Simulation summary

| crystal | symmetry | case | functional | remark | result |
|---|---|---|---|---|---|
| HfZr2Cu | P4/mmm | -0.8% biaxial strain in the (001) plane | rMS-RPBEl | - | near-Fermi-level density of states (DOS, window half-width ≈ 0.2 eV) 0.759 states/eV per atom; average Fermi velocity 2.840 10⁵ m/s; strain energy per atom 1.478 meV/atom; average in-plane stress (tensile positive) -1.268 GPa |
| BaIrSiO6 | P312, #149 | - | r²SCAN+rVV10 | - | calculated VBM–CBM gap 0.0 eV |
| intermetallic Sc4AlGa3 | Cm, #8 | - | HSE | - | near-Fermi-level density of states (DOS, window half-width ≈ 0.2 eV) 0.678 states/eV per atom |
| Pd3TeSe | R3, #146 | - | TM | - | volume per atom 20 Å3/atom |
| NiGe2 | I4/mcm | - | HSE | - | volume per atom 14 Å3/atom |
| intermetallic ScTiW | Imma, #74 | - | GGA-PBEsol | - | formation energy 0.1 eV/atom |
| BaCaSeS | P1, #1 | - | GGA-PBEsol | - | formation energy -2.1 eV/atom |
| Na2Ga2O2SSe | Pm, #6 | - | HSE | - | calculated direct gap Eg,dir 3.587 eV |
| Sn3GeS2Se6 | P3m1, #156 | +1.2% axial strain in the [1-100] direction | r²SCAN+D3(BJ) | without LO-TO splitting | highest phonon wavenumber at q = 0 (without LO–TO splitting) 330 1/cm |
| intermetallic MgZrAg | P4/nmm, #129 | - | GGA-PBEsol | - | K0 74 GPa |
| zirconium nitride Zr3N2 | R-3m, #166 | +1.2% axial strain in the [1-100] direction | PET-MAD-S 1.6 (machine-learned potential) | without LO-TO splitting | highest phonon wavenumber at q = 0 (without LO–TO splitting) 457 1/cm |
| BaSrLaNbO6 | Cm, #8 | - | GGA-PBEsol | - | highest zone-center phonon frequency of the computed cell 748.1 1/cm |
| nickel platinum silver oxide NiPtAg2O4 | P2/m, #10 | -1.5% axial strain in the [010] direction | BEEF-vdW | - | calculated direct gap Eg,dir 0.508 eV |
| Zr3Ge3Ta2C2 | Fmmm, #69 | - | PET-MAD-S 1.6 (machine-learned potential) | - | volume per atom 17 Å3/atom |
| barium strontium magnesium arsenide BaSr3Mg2As4 | Cm, #8 | - | r²SCAN | - | volume per atom 30 Å3/atom |
| Mg3Zn2O5 | C2/m | +0.75% biaxial strain in the (010) plane | rigid-ion Morse (force field) | - | min. optical phonon freq. at Γ (imag. as negative) 144.8 1/cm |